Q: What does DFT-PBEsol give for tetragonal TiCoGe2 [P4/nmm] (remark: without LO-TO splitting)?
A: The highest zone-center phonon frequency is 323 cm⁻¹.

Q: What does hybrid DFT (HSE06) give for a (0 1 0) slab of monoclinic MgZn2O3 [Cc] (film 14.5 angstroms in thickness)?
A: The electron affinity is 3.24 eV.

Task: estimate the DD-r²SCANH result for neutral H at an interstitial site (H_i) in tetragonal Cs2HfBrI5 [I4mm] (supercell of 36 atoms) (remark: doubtful).
Answer: net spin moment of the cell 1 μB

Q: What does hybrid DFT (HSE06) give for zinc-blende AlAs [F-43m]?
A: The theoretical widest gap near the Fermi level is 2.173 eV and the theoretical gap between filled and empty levels is 2.173 eV.
Measurements on it find a band gap of 2.13 eV (indirect).

Q: What does DFT (r2SCAN) give for Si substituting for Ge (4-fold site) in Ca2Ir4CuGe3 [C222] (1 in 9)?
A: The substitution energy is -0.52 eV.

Q: What does DFT (r2SCAN) give for a (1 0 0) slab of tetragonal Pt2Sn [I4/mmm] (film 7.8 angstroms in thickness)?
A: The work function is 4.82 eV.

Task: estimate the DD-r²SCANH result for monoclinic In16PoS15Se8 [Cm].
Answer: theoretical widest gap near the Fermi level 3.031 eV and theoretical gap between filled and empty levels 3.031 eV

Q: What does SevenNet-l3i5 (machine-learned potential) give for a (1 0 0) slab of tetragonal LaIrGeN [P4/nmm] (film 12.1 angstroms in thickness)?
A: The surface energy is 0.97 J/m².